1. CaAu2GaAl (space group P4/nmm), (100) surface, 4.3 Å film: MACE-MPA-0 (machine-learned potential) specific surface energy 0.74 J/m2
2. cadmium mercury sulfide (CdHgS₂) (space group R3̄m), (101̄0) face, slab thickness = 7.1 Å: r2SCAN+D3(BJ) specific surface energy 0.36 J/m2
3. AsGeNSr₂ (space group P2₁/m), (010) face, slab thickness = 7.9 Å: HSE06 specific surface energy 0.48 J/m2
4. Y2SSeH2 (space group P-3m1), (11-20) surface, 9.4 Å film: r2SCAN+rVV10 specific surface energy 1.30 J/m2